Calculated properties

[LAK ΔSCF on r²SCAN geometries] amorphous In-Zn oxide (In:Zn = 1:5), Zn atom (neighbours O at 1.93, 1.94, 1.97 and 2.09 Å; nearest metal Zn at 2.97 Å; 2.36 Å from the defect) at interstitial H (charge +1; as a hydroxyl; nearest metals Zn at 2.4 Å, Zn at 2.6 Å, Zn at 2.6 Å, Zn at 2.8 Å and Zn at 2.9 Å) (remark: not checked against measurements; a learned potential made the glass; includes a lasting rearrangement of the glass; without the cell's charged background, about 0.2 eV higher per unit of positive charge): Zn 2p chemical shift in binding energy, referenced to the average of all Zn sites in the defect-free film = 0.06 eV
[RPBE on r²SCAN geometries] W (Pm-3n), Fe migration by the interstitial mechanism (remark: not checked against measurements): solution energy at the highest saddle point, relative to bulk Fe = 5.33 eV
[r2SCAN] interstitial Mo in amorphous Zn2SiO4, charge +4, Fermi level at mid-gap, mean over cells' lowest sites (remark: not checked against measurements; a learned potential made the glass): solution energy relative to bulk Mo = 0.28 eV
[r2SCAN] manganese on Mo sites in the tetragonal MoSi2(110) / N-terminated TiN(111) coincidence interface, substituting on the most open Mo site, one solute atom per 0.71 nm², matched at 4:9 surface cells, rotated by 0.1°, TiN strained by 0.9% and 0.6% (remark: not checked against measurements; an idealized interface, with no sites tried inside the TiN): impurity segregation energy with respect to a substitutional lattice site in bulk MoSi2 (negative if bound) = -0.30 eV
[HSE06 on r²SCAN+rVV10 geometries] pair of identically oriented GaSe monolayers stacked as AbbA BccB, under a vertical pressure of 8 GPa, sites lettered from the bottom, anions in capitals (remark: not checked against measurements): VBM energy at 0.14 of the way from Γ to K, with the vacuum level above the slab set to zero = -5.534 eV, projected weight of the highest-energy valence band state on layer 1 from the bottom = 49 %, projected weight of the highest-energy valence band state on layer 2 from the bottom = 51 %, M-valley conduction band edge E_c relative to the vacuum level on the upper side = -3.563 eV, proportion of the conduction-band-edge state localised in layer 1 from the bottom = 52 %, proportion of the conduction-band-edge state localised in layer 2 from the bottom = 48 %
[r²SCAN+rVV10//rev-vdW-DF2] elementary step cyclo[C(CH3)CH(O)CHCHCH]* → cyclo[C(CH3)CH(O)CHCCH]* + H* on the Ir(100) surface (remark: the same calculation in rev-vdW-DF2 missed its lab check): activation energy (E_a) relative to the adsorbed reactant state = 0.85 eV
[HSE06+D3(BJ)//r²SCAN+rVV10] Fe6 cluster adsorbed on monolayer MoSe2, unreacted with the surface (remark: the same calculation in r2SCAN+rVV10 missed its lab check; rests on an intact structure that is metastable against reacting with the surface; the flat form isn't level): energy of the non-flat (heaped or upright) geometry referenced to the flat-lying geometry = -0.48 eV
[G0W0@ωB97X-D3(BJ)//ωB97X-D3(BJ)] gaseous V(NEtMe)3, name: tris(ethylmethylamido)vanadium (remark: not checked against measurements): electron binding energy of occupied level 19, numbered downward from the highest with degenerate levels taken together = 15.0 eV, electron binding energy of occupied level 20, numbered downward from the highest with degenerate levels taken together = 15.3 eV, electron binding energy of occupied level 21, numbered downward from the highest with degenerate levels taken together = 15.6 eV, electron binding energy of occupied level 22, numbered downward from the highest with degenerate levels taken together = 15.8 eV, electron binding energy of occupied level 23, numbered downward from the highest with degenerate levels taken together = 19.0 eV, electron binding energy of occupied level 24, numbered downward from the highest with degenerate levels taken together = 21.1 eV
[LAK on r²SCAN geometries] amorphous oxide with a metal composition of In:Ga:Zn = 1:3:6, O atom (bonded to 2 In and 1 Zn; to 2 In and 2 Zn without the defect; 3.99 Å from the defect) at an O vacancy holding one H (charge -1; as H on metal; the missing O was bonded to 1 In, 1 Ga and 2 Zn; nearest metals Zn at 1.9 Å, Zn at 2.0 Å, Ga at 2.0 Å, In at 2.2 Å and Zn at 2.8 Å) (remark: such values missed their lab check; a learned potential made the glass; it may ionize in a larger cell; metals trap two of the electrons, and in HSE06 such forms are almost never as stable as charge +1; the sign means little, as η is near 1): ¹⁷O NMR quadrupolar coupling parameter C_Q = 4.80 MHz
[r2SCAN] BN (F-43m), C on B's site next to a vacancy of N, charge +1, C3v symmetry, atom: the defect's C, with 3 N as neighbours: maximum eigenvalue of the atom's 3×3 on-site Hessian block (all other atoms frozen) = 36.9 eV/Å², intermediate principal value of the onsite force-constant tensor Φ_ii (all other atoms clamped) = 36.4 eV/Å², on-site force constant along the softest direction (all other atoms fixed) = 18.4 eV/Å²
[DD-r²SCAN] wurtzite zinc monoxide (P6_3mc, #186), vacancy–In complex (V_O–In_Zn), in its lowest form at each charge (remark: not checked against measurements): V_rel (q = +1, E_F = VBM) = 2.8 Å3, relaxation volume in charge state +1 with the Fermi level at the conduction band minimum = 5.3 Å3, change in formation energy per unit tensile biaxial strain in the (001) plane for charge state +1 with the Fermi level at the valence band maximum = -34 meV/%, lowest slope of formation energy vs. tensile strain among defect orientations, uniaxial stress along [100], charge +1, Fermi level at the valence band maximum = -14 meV/%, strain coefficient of the formation energy (tension positive) for uniaxial loading along [100] with free lateral relaxation, most positive over orientations, charge +1, Fermi level at E_V = -7 meV/%
[PBEsol on HSE06 geometries] monoclinic hafnium(IV) oxide (P2_1/c, #14), Y–Ta complex (Y_Hf–Ta_Hf), charge +1, spin 1/2, about C1 symmetry, nucleus: Y with 7 O at 2.16 to 2.37 Å, part of the defect, 2.37 Å from the atom with the most spin: ∫(ρ↑ − ρ↓) dV over the atom's Voronoi cell = -0.004 electrons
[HSE06 on r²SCAN geometries] amorphous In-Zn oxide (In:Zn = 5:1), In atom (bonded to 6 O at 2.07 to 2.38 Å), defect-free, quenched sample 4 (remark: such values missed their lab check, which had only other elements; a learned potential made the glass): quadrupole coupling constant C_Q of ¹¹⁵In = 199 MHz
[DD-PBE0 on HSE06 geometries] α-quartz silicon(IV) oxide (P3_221, #154), N–Hf complex (N_O–Hf_Si), charge +1, spin 1, about C1 symmetry, nucleus: Si with 3 O at 1.59 to 1.60 Å and 1 N at 1.81 Å, 1.81 Å from the atom with the most spin: ∫(ρ↑ − ρ↓) dV over the atom's Voronoi cell = 0.008 electrons
[HISS] rhombohedral perovskite lanthanum aluminium oxide, vacancy on the La sublattice (V_La), net spin 4 μB at charge +1 and 3 μB at charge 0 (remark: the spin is unsure; such values missed their lab check): ħΩ (charge +1, +1/0 configuration coordinate) = 28 meV, Franck–Condon relaxation energy in charge state 0 after a vertical transition from charge state +1 = 1.37 eV, S (q = 0, from the q = +1 geometry) = 37, ħΩ (charge 0, +1/0 configuration coordinate) = 32 meV, full width at half maximum of the emission band at 0 K for electron capture at charge +1 = 0.50 eV
[r²SCAN+rVV10] (0001) face of beta-Si3N4 carrying 6.0 NH2 sites and 6.0 NH sites per nm², band of the Si-N stretch of NH2 bonded to Si (mixed with the rock of CH3 bonded to Si; one mode per cell) at the reacting site after the step N-H* + SiMe3Cl → N-SiMe3* + HCl, 1.5 nm² cell (remark: such values missed their lab check in r2SCAN+rVV10; the product may have lower forms): wave number (harmonic) = 852 1/cm
[RPBE//r²SCAN+rVV10] Ge(100)-p(2×2) + 6.3 I/nm², adsorbed on the bare buckled-dimer surface, reaction HI(g) → I(surface) + 1/2 H2(g), 1.28 nm² cell (remark: r2SCAN+rVV10 missed its lab check on metals): cumulative average reaction energy up to this coverage, starting from zero = -0.92 eV
[r²SCAN+rVV10] clean GaN(10-10) surface under −1.5% in-plane strain, reaction NH3(g) → NH2* + H* (dissociative adsorption; NH2 goes to the Ga atom and H to the N atom) at two bonded surface atoms (bare Ga and bare N), 1.28 nm² cell (remark: a state may be no true minimum): d(N-Ga) of the new bond, product = 1.86 Å, d(H-N) of the new bond, product = 1.02 Å
[LDA] HfO2:Se in the polar Pca21 orthorhombic phase, 1.56% anion-site substitution, stress-free, Hf32O63Se cell, uniform polarization reversal with oxygen crossing the cation planes, through Pbcm (remark: not checked against measurements): ferroelectric switching barrier = 142.4 meV per formula unit, ΔE(reversed − initial), same dopant site occupancy = 0.1 meV per formula unit, spontaneous polarization P_s (half the switched charge along c) = 64.3 μC cm⁻²
[LAK with a full core hole on r²SCAN geometries] amorphous oxide with a metal composition of In:Ga:Zn = 2:3:1, O atom (neighbours In at 2.08 Å (which has 6 O), In at 2.16 Å (6 O), In at 2.18 Å (6 O)), defect-free, quenched sample 1, 1 eV broadening, energy scale calibrated to ZnO's measured peak (remark: not checked against measurements; a learned potential made the glass): O K-edge XAS peak cross-section (1st of 2 peaks) = 0.98 Mb, O K-edge XANES peak height (absolute cross section, 2nd of 2 peaks) = 0.74 Mb
[r2SCAN] an O vacancy with added F near the interface of amorphous HfO2 on amorphous Al2O3, 0.1 Å into the amorphous Al2O3 from interface 1 (remark: one site in one model; the defect moves or rebonds away from this site; a lower structure may be missing; includes a wider rearrangement of the stack; not checked against measurements): binding energy relative to interstitial F 5.2 Å into amorphous HfO2, bound positive, Fermi level at the amorphous HfO2 valence band edge = -0.09 eV, E_b(F) referenced to F interstitial 5.2 Å inside a-HfO2, bound > 0, E_F = midgap of a-HfO2 = -0.09 eV
[r²SCAN+rVV10] Si0.5Ge0.5(100)-(2×1), with one F on each dimer atom, etch step (*Ge)(*Si)(*SiF)GeF + H(g) → (*Si)(*SiF)GeHF + *Ge• (H• breaking the Ge-Ge back bond), at a site with one Ge that starts bonded to F at 1.75, Si at 2.40, Si at 2.47 and Ge at 2.43 Å, whose 2.43 Å bond breaks, 1.22 nm² cell (remark: one random arrangement of the alloy): d(Ge–H) of the new bond in the product = 1.54 Å
[HSE06] regular Si-Si bond near the SiO2/Si(001) interface with an N atom added, 0.2 Å into the amorphous SiO2 from interface 2 (remark: one site in one model; the defect moves or rebonds away from this site; not checked against measurements): passivation energy relative to N2 molecules (negative if exothermic) with the Fermi level at Si midgap = -0.19 eV, energy of the passivation reaction consuming NH3 and liberating 3/2 H2, for a Fermi level in the middle of the Si gap (negative values exothermic) = 0.92 eV
[PBEsol] Si(111), with one OH on each top Si atom, band of the bend of OH bonded to Si (mixed with the Si-O stretch of OH bonded to Si; motion of the slab's own bonds; 5 modes per cell) at the reacting site after the step O-H* + HfCl4 → O-HfCl3* + HCl, 1.2 nm² cell (remark: not checked against measurements; an idealized termination; the product may have lower forms): infrared band strength per cell for out-of-plane polarisation = 12 km/mol
[r²SCAN+rVV10] short-circuited Ir/o-Hf0.5Zr0.5O2/Ir heterostructure (polar Pca2_1 phase, all layers (111)-oriented), 6 cation planes thick, ordered alloy, fcc Ir strained to fit the film, abrupt single-domain model, polarization counted from cubic fluorite, with 1 O added for each outermost cation at its top interface, polarized toward the top interface, planes counted from the interface that the polarization points away from (remark: not checked against measurements): layer-resolved density of states at E_F for cation layer 1 = 0.042 per eV per cation, layer-resolved density of states at E_F for cation layer 2 = 0.0024 per eV per cation, layer-resolved density of states at E_F for cation layer 3 = 0.00014 per eV per cation, layer-resolved density of states at E_F for cation layer 4 = 0.00015 per eV per cation, layer-resolved density of states at E_F for cation layer 5 = 0.0025 per eV per cation, layer-resolved density of states at E_F for cation layer 6 = 0.049 per eV per cation
[r2SCAN] O-vacancy defect near the interface between HfO2 and Ge(001), 2.4 Å into the amorphous HfO2 from interface 1, the upper (001) face of Ge against HfO2, total charge +1, reaction: H in the O vacancy → the vacancy + H on a nearby anion (remark: one path at one site in one model; more than one step, with one saddle converged; only H's modes are counted; not checked against measurements): ZPE correction to the forward barrier (H) = -0.071 eV, zero-point energy correction to the forward activation energy, with deuterium = -0.050 eV, ΔE_ZPE,rev (H) = -0.171 eV, zero-point vibrational energy correction to the reverse activation barrier, deuterium isotope = -0.121 eV, reaction ZPE change, products minus reactants, with ¹H = 0.099 eV, difference in zero-point energy between products and reactants, with deuterium = 0.070 eV
[optB88-vdW//rev-vdW-DF2] CH3N(CH3)CH2CHCH2 adsorbed on Al/Cu-terminated θ-CuAl2(101) (remark: the same calculation in rev-vdW-DF2 missed its lab check on binding energies): Gibbs adsorption energy within the harmonic approximation at 200 °C and 10 Pa = -0.01 eV, Gibbs adsorption energy within the harmonic approximation at 300 °C and 10 Pa = 0.29 eV, Gibbs adsorption energy within the harmonic approximation at 400 °C and 10 Pa = 0.59 eV
[PBEsol on r²SCAN geometries] hexagonal titanium carbosilicide (P6_3/mmc, #194), vacancy-mediated migration of Cr, on Si's site, paired with a vacancy of Si (remark: not checked against measurements): vacancy–solute binding energy, positive for attraction = 0.02 eV
[r2SCAN] In diffusion along the (10-11)[1-210] symmetric tilt grain boundary in hcp Ru (remark: this method missed its lab check): activation energy Q for diffusion parallel to [1-210], incl. any defect formation = 3.54 eV, activation energy Q for diffusion parallel to [10-1-2], incl. any defect formation = 4.26 eV, activation energy difference relative to bulk diffusion, along the easiest direction = -1.23 eV, lowest grain-boundary diffusion activation energy relative to bulk, including the segregation energy = -1.58 eV
[ωB97X-D3(BJ)] the gas-phase abstraction AlH(CH3)2 + F → AlH(CH2)(CH3) + HF: first product's Hirshfeld charge on aluminum = 0.52 e, length of the newly formed F–H bond in the second product = 0.93 Å, F–H Mayer bond order in the second product (new bond) = 0.97, Hirshfeld charge of the fluorine atom in the second product = -0.22 e
[ωB97M-V//ωB97X-D3(BJ)] gaseous W(SiHBrCl)Br4: multiplicity of the electronic ground state = 2
[r²SCAN ΔSCF on r²SCAN+rVV10 geometries] α-Al2O3 (0001) (hydroxylated, bridging OH: 15.3 nm⁻²), O atom (in C5O5W; bonded to C; 2.8 Å above the adsorbate-free surface's top heavy atom; one of 4 alike) of the adsorbed product of the step W(CO)6 → W(CO)5* + CO, coverage 0.73 per nm² (remark: its lab check passed, but had no case like this; the product may have lower forms): O 1s binding energy (referenced to the vacuum level of the adsorbate-free surface, calibrated to one measured line) = 537.61 eV, O 1s chemical shift referenced to the substrate's own O 1s line = 3.37 eV, initial-state component of the O 1s binding energy shift with respect to the substrate line = 3.58 eV, core-hole screening contribution to the O 1s BE shift relative to the substrate signal = -0.21 eV